First-principles data

Compound  Symmetry  Case  Theory  Volume per atom [Å³/atom]
cobalt carbodiimide  P6₃/mmc  -  HSE06  8.8
NiCu₆Zn  P4/mmm  (001) plane strained biaxially by -0.75%  SevenNet-0 (machine-learned potential)  11.9
Cs2PtSb2  Cmcm  -  revTPSS  39.3
Ta₆W  C2/m  -  EAM (force field)  17.6